We ran r²SCAN on orthorhombic YNi₄Pt (space group Cmmm, No. 65) and found that its largest atomic moment is 0.58 μB, its magnetisation is 0.25 T, its size of the spin polarisation at Fermi level is 49 % and its lead of parallel spins over the best other order is 24 meV per magnetic atom.
When tetragonal Zr₄N₅ (space group I4/m, No. 87) is calculated with r²SCAN, the calculated band gap is 0.0 eV.
When the (212) surface of YIn2Pb (space group P4/mmm) is calculated with r²SCAN, the surface energy is 0.7 J/m².
We ran r²SCAN on rhombohedral Ba₂PdCu (space group R3m, No. 160) and found that its shear modulus is 6 GPa and its Young's modulus is 17 GPa.
When monoclinic Gd₃LuTa₁₂O₃₆ (010) (space group Cm, No. 8) is calculated with r²SCAN, the ionization potential is 6.8 eV.
When orthorhombic PdTe₄ (space group Pmna, No. 53) is calculated with r²SCAN, the density is 7.04 g/cm³, the energy above competing phases is 72 meV/atom, the cohesive energy is 2.76 eV/atom and the states at Fermi level is 0.40 per eV per atom.
When orthorhombic Cs₂MnS₂ (space group Ibam, No. 72) is calculated with r2SCAN+rVV10, the bulk modulus is 25 GPa.
We ran HSE on cubic CdZn₃S₄ (space group P-43m, No. 215) and found that its volume is 21 Å³ per atom.